First-principles data

When Fe2Ni3Ir2 (space group #12) is calculated with DFT (r2SCAN), the elastic constant (C11) is 366 GPa, the elastic constant (C12) is 192 GPa, the elastic constant (C13) is 149 GPa, the elastic constant (C22) is 312 GPa, the elastic constant (C23) is 199 GPa and the elastic constant (C33) is 360 GPa.
When Na3GaAs2 (space group Ibam) is calculated with r²SCAN+rVV10, the bulk over shear modulus is 1.92, the longitudinal sound speed is 3.18 km/s, the transverse sound speed is 1.76 km/s, the mean sound speed is 1.96 km/s, the Debye temperature is 204 K and the minimum lattice thermal conductivity is 0.45 W/(m K).